compound, space group, system, method, remark, energy of formation [eV]
Pb3S4Sn, "Pmn21, #31", "neutral lead monovacancy (site 1 of 2), supercell size: 32 atoms, reference: pure elements", HSE, -, 1.3
Zr4ZnC2Bi, P-6m2, "neutral C vacancy, 32-atom cell, from the pure elements", GGA-PBEsol, -, 2.8
Ni2SSe3, -, "neutral sulfur monovacancy in a sheet, supercell size: 36 atoms, reference: pure elements", PET-OMat-S (machine-learned potential), -, 0.7
hP16-tungsten triboride, -, "neutral tungsten monovacancy (site 1 of 2), B-rich case, periodic cell with 48 atoms", mBEEF, doubtful: it includes the strain energy of another functional's geometry, 4.8
Pd9YZr2, "P4/mmm, #123", "neutral palladium monovacancy (site 2 of 4), supercell size: 24 atoms, reference: pure elements", PET-MAD-S 1.6 (machine-learned potential), -, 2.2
Mg3CdZn2Se6, Cm, "neutral Mg vacancy (site 2 of 3), 36-atom cell, from the pure elements", HSE, doubtful: it includes the strain energy of another functional's geometry, 5.7
CaGa4Sr, "F-43m, #216", "neutral strontium monovacancy, supercell size: 48 atoms, reference: pure elements", r²SCAN+SOC, doubtful: it includes the strain energy of another functional's geometry, 1.6
TiRuO3, R-3, "neutral Ru vacancy, 40-atom cell, from the pure elements", r²SCAN+D3(BJ)-ATM, -, -1.2
AlIn3N2P2, "P3m1, #156", "neutral phosphorus monovacancy (next to 3 Al and 1 In), supercell size: 32 atoms, reference: pure elements", optB88-vdW, doubtful: it includes the strain energy of another functional's geometry, 3.2
GeSi2Ti5, "Fmmm, #69", "neutral interstitial nitrogen, supercell size: 32 atoms, reference: pure elements", vdW-DF-cx, doubtful: it includes the strain energy of another functional's geometry, -1.9
Ca3ZnAl3Ge2, P-62m, "neutral Zn-on-Ge antisite, 27-atom cell, from the pure elements", OFR2, doubtful: it includes the strain energy of another functional's geometry, 1.0
PtAu2Cu3, C2/m, "neutral Cu vacancy (next to 6 Au, 4 Cu and 2 Pt), 36-atom cell, from the pure elements", r²SCAN+SOC, doubtful: it includes the strain energy of another functional's geometry, 0.8
La3SSe2, "P-3m1, #164", "neutral interstitial krypton, supercell size: 24 atoms, reference: pure elements", GGA-PBEsol, -, 5.8
C5TaWZr3, "Cm, #8", "neutral zirconium monovacancy (site 2 of 3), supercell size: 30 atoms, reference: pure elements", r²SCAN+SOC, doubtful: it includes the strain energy of another functional's geometry, 8.8
Se3Tl2Zr, "P21/m, #11", "neutral selenium monovacancy (3-fold site), supercell size: 24 atoms, reference: pure elements", r²SCAN+SOC, doubtful: it includes the strain energy of another functional's geometry, 3.5
Ga12Mg, "Im-3, #204", "neutral gallium on the magnesium site, Mg-rich case, periodic cell with 52 atoms", HSE, doubtful: it includes the strain energy of another functional's geometry, 0.6